Simulation summary

Compound; Symmetry; Case; Functional; Remark; ¹¹B Fermi contact term A_iso [MHz]; b(¹¹B) (A∥ = a + 2b) [MHz]; ¹¹B quadrupolar coupling constant CQ [MHz]; net spin within the atom's Voronoi cell [electrons]
h-BN; P63/mmc; vacancy of B, at the measured lattice, charge -1, spin 1, about D3h symmetry, nucleus: B with 3 N at 1.43 to 1.45 Å, 3.81 Å from the atom with the most spin, mean of 3 alike; DD-PBE0 on HSE06 geometries; -; -0.77; 0.28; 3.71; -0.002
4H-SiC; P63mc, no. 186; complex formed by substitutional boron on the carbon site and the carbon vacancy, 4H polytype, charge 0, spin 1/2, on the quasi-cubic site of C and the quasi-cubic site of C, about C1 symmetry, nucleus: B with 4 Si at 1.92 to 1.96 Å, part of the defect, 3.53 Å from the atom with the most spin; DD-PBE0 on HSE06 geometries; -; -1.66; 0.82; 0.75; 0.004
α-quartz SiO2; P3221, no. 154; complex formed by substitutional boron on the silicon site and substitutional nitrogen on the oxygen site, charge 0, spin 1, about C1 symmetry, nucleus: B with 3 O at 1.42 to 1.43 Å and 1 N at 1.63 Å, part of the defect, 1.63 Å from the atom with the most spin; PBEsol on HSE06 geometries; "the ground state is unsure; HSE06, which gave the structure, may spread the hole too far"; -10.6; 2.30; 1.11; -0.013